According to HSE, the (001) surface of ordered In₀.₅Ga₀.₅AlO₃ [C2/c] (7.8 Å thick film) has a surface energy σ of 1.4 J/m².

According to HSE12s, the (101) surface of Co₄CuAl₅ [P4/mmm] (11.1 Å thick film) (remark: doubtful: it includes the strain energy of another functional's geometry) has a surface energy σ of -0.2 J/m².

At the WC level, the (010) surface of FeCoNi₃ [Cmcm] (17.3 Å thick film) (remark: doubtful: it includes the strain energy of another functional's geometry) shows a surface energy σ of 2.8 J/m².

At the PET-OMat-S (machine-learned potential) level, the (001) surface of Y₄RhNi [C2/c] (5.0 Å thick film) shows a surface energy σ of 0.8 J/m².